According to binary-encounter-Bethe (BEB) theory on G0W0 levels//ωB97X-D3(BJ), gaseous AlF2Cl (name: chlorodifluoroaluminium) (remark: not checked against measurements) has a total electron impact ionisation cross-section at 15 eV of 0.335 Å², a total electron impact ionisation cross-section at 20 eV of 1.83 Å², a total electron impact ionisation cross-section at 30 eV of 4.33 Å², a total electron impact ionisation cross-section at 50 eV of 6.67 Å², a total electron impact ionisation cross-section at 70 eV of 7.41 Å² and a total electron impact ionisation cross-section at 100 eV of 7.51 Å². According to binary-encounter-Bethe (BEB) theory on G0W0 levels//ωB97X-D3(BJ), gaseous TeF5 (name: tellurium pentafluoride) (remark: not checked against measurements) has a total electron impact ionisation cross-section at 15 eV of 0.0738 Å², a total electron impact ionisation cross-section at 20 eV of 1.14 Å², a total electron impact ionisation cross-section at 30 eV of 4.00 Å², a total electron impact ionisation cross-section at 50 eV of 7.19 Å², a total electron impact ionisation cross-section at 70 eV of 8.57 Å² and a total electron impact ionisation cross-section at 100 eV of 9.23 Å².